Simulation summary

HSE12s gives an Al(As)^{×} center (next to 1 Al, 1 Ga and 2 In) in In2GaAl3As6 (P31m) (36 atoms/cell) a computed widest gap near the Fermi level of 0.539 eV, a net spin moment of the cell of 2 μB and a largest spin moment on one atom of 0.270 μB.
HSE06 gives RaCa2Sb2 (P-3m1) a computed widest gap near the Fermi level of 1.869 eV and a computed gap between filled and empty levels of 1.869 eV.
HSE06 gives Br substituting for Te (next to 1 Ac, 3 Na and 2 Sb) in Na2AcSbTe4 (P2/m) (1 in 16) a computed widest gap near the Fermi level of 1.057 eV and a computed gap between filled and empty levels of 0.000 eV.
RS-DDH gives a V(H)^{×} center in CaZnAsH (R-3m) (56 atoms/cell) a computed widest gap near the Fermi level of 0.690 eV, a computed gap between filled and empty levels of 0.690 eV, a net spin moment of the cell of 1 μB and a largest spin moment on one atom of 0.100 μB.